Computed values

ωB97M-V//ωB97X-D3(BJ) predicts that gaseous PtOF2 (name: difluorooxoplatinum) has a cation relaxation energy (E_relaxed − E_neutral geometry) of -0.78 eV and an anion relaxation energy (E_relaxed − E_neutral geometry) of -0.54 eV.
transition-state theory on ωB97M-V//r2SCAN+rVV10 predicts that the reaction [C2H5S]* + Hf(NMe2)4 → NMe2* + [C2H5S]Hf(NMe2)3 (Hf(NMe2)4 = tetrakis(dimethylamido)hafnium) at a full inhibitor layer of ethanethiol (bound by EtSH + OH* → C2H5S* + H2O; 3.3 per nm²), less one molecule per cell, on a-HfO2 (6.7 OH/nm²) (1.19 nm² surface unit cell, gas-phase pressure of 10 Pa) (remark: not checked against measurements; an unconfirmed saddle; one patch of a glass that a learned potential made; with estimated vibrations) has a log10 of the rate constant from the adsorbed state in s⁻¹ at 250 °C of 0.4.
HSE06 on r2SCAN geometries gives an O atom (bonded to 2 In and 1 Ga; 3.63 Å from the defect) at an O vacancy (charge +2; the missing O was bonded to 2 In and 1 Ga; nearest metals Ga at 1.9 Å, In at 2.2 Å, In at 2.2 Å, In at 3.4 Å and In at 3.8 Å) in amorphous In-Ga-Zn-O (In:Ga:Zn = 3:1:1) (remark: such values missed their lab check; a learned potential made the glass; includes a lasting rearrangement of the glass) a C_Q (e²qQ/h) of ¹⁷O of 5.29 MHz.
optB88-vdW//rev-vdW-DF2 gives atomic boron adsorbed as a layer on Ir(211) (surface cell area 1.09 nm²) an average formation energy per adsorbate at a coverage of 0.9 nm⁻², relative to gas-phase BH3 and H2 of -1.98 eV, an average formation energy per adsorbate at a coverage of 3.7 nm⁻², relative to gas-phase BH3 and H2 of -1.78 eV, an average formation energy per adsorbate at a coverage of 5.5 nm⁻², relative to gas-phase BH3 and H2 of -1.50 eV and an average formation energy per adsorbate at a coverage of 23.8 nm⁻², relative to gas-phase BH3 and H2 of -1.07 eV.
scalar-relativistic r2SCAN predicts that a free pair of neutral zinc and gallium atoms (lab energies for Ga on stationary Zn, classical scattering off the repulsive wall of the lowest electronic state found) (remark: not checked against measurements) has a stopping cross section due to elastic nuclear collisions at 207 eV of 373 eV Å², a stopping cross section due to elastic nuclear collisions at 620 eV of 715 eV Å², a stopping cross section due to elastic nuclear collisions at 2066 eV of 1290 eV Å² and a stopping cross section due to elastic nuclear collisions at 6199 eV of 1950 eV Å².
rev-vdW-DF2 predicts that atomic F adlayer on Si-terminated TaSi2(10-12) (surface cell area 1.53 nm²) (remark: not checked against measurements; the surface itself rearranges; at best metastable in rev-vdW-DF2; may be far too high, as forms that rebuild the surface were set aside) has a mean energy of formation per adsorbate from F2(g) at 21.0 per nm² of -3.73 eV.
rev-vdW-DF2 gives Al(CH2CHCH2)* on Al/Ni-terminated NiAl(110) (remark: this method missed its lab check) an E_f [reference phases: Al(s), CH4(g), H2(g)] of 2.32 eV.
rev-vdW-DF2 gives the band of the scissor of SiH2 bonded to C and Cl (one mode per cell) at the reacting site after the step SiH2Cl2(g) → SiH2Cl* + Cl* (at the two atoms of one dimer (bare Si and bare C)) on H/Si(001)-(2×1) (fully covered apart from the reacting sites) (cell area 2.4 nm²) (remark: not checked against measurements; the product may have lower forms) a surface-normal component of the infrared intensity per cell of 1.8 km/mol.